DFT results

NaMo₂(P₂O₇)₂ (space group P1) by derived from the RPA on the spins' coupling (on r2SCAN+U's orbitals) (remark: too small to rank the orders) -> ΔE_RPA = E(FM) − E(lowest antiparallel order) 0.0 meV per magnetic atom
Li₄Mn₃O₈ (space group R-3m) by derived from the RPA on the spins' coupling (on r2SCAN+U's orbitals) (remark: too small to rank the orders) -> ΔE_RPA = E(FM) − E(lowest antiparallel order) -2 meV per magnetic atom
Li2Cr4Si4O13 (space group P-1) by derived from the RPA on the spins' coupling (on r2SCAN+U's orbitals) -> ΔE_RPA = E(FM) − E(lowest antiparallel order) 23 meV per magnetic atom
In₂VSe₄ (space group P-3m1) by derived from the RPA on the spins' coupling (on r2SCAN+U's orbitals) (remark: too small to rank the orders) -> ΔE_RPA = E(FM) − E(lowest antiparallel order) 0.3 meV per magnetic atom
K₂MnO₃ (space group Cmcm) by derived from the RPA on the spins' coupling (on r2SCAN+U's orbitals) -> ΔE_RPA = E(FM) − E(lowest antiparallel order) 27 meV per magnetic atom
Ba3CoO5 (space group I4/mcm) by derived from the RPA on the spins' coupling (on r2SCAN+U's orbitals) (remark: too small to rank the orders) -> ΔE_RPA = E(FM) − E(lowest antiparallel order) 0.0 meV per magnetic atom